DFT results

r²SCAN gives Nb4C3Si MAX phase a volume of 12.6 Å³/atom.

PBE0 predicts that yttrium chromite (Pnma) (remark: not the ground state) has a calculated band gap of 4.84 eV.

r²SCAN gives Au9In2Sn (P-3m1) a density of states within about 0.4 eV of the Fermi level of 0.305 states/eV per atom.

GGA-PBE gives InAl3P2As2 (Pmm2) a formation energy of -0.46 eV/atom.